Calculated properties

[r2SCAN on PBEsol geometries] Ru [P63/mmc], randomly placed interstitial B atoms, 3.1 per 100 lattice sites: approx. Ru share of PDOS(EF) = 100 %, approx. B share of PDOS(EF) = 0.0 %
[PBEsol] perovskite SrTiO3 with 1 Zr for Ti in 8 formula units, stress-free, space group R3, pseudocubic axes a ≤ b ≤ c (remark: the same calculation in r2SCAN+rVV10 missed its lab check; the cell is polar, so this may be a frozen ferroelectric's response; omits the quantum motion that keeps real SrTiO3 non-polar): wavenumber of the soft transverse optical phonon polarised along a = 137 cm⁻¹, soft-mode frequency (E ∥ b) = 137 cm⁻¹, soft-mode wavenumber along c = 137 cm⁻¹, fractional soft-mode contribution to ε_ion along a = 0.22, soft-mode fraction of the ionic dielectric tensor component ε_ion,bb = 0.22, fractional soft-mode contribution to ε_ion along c = 0.22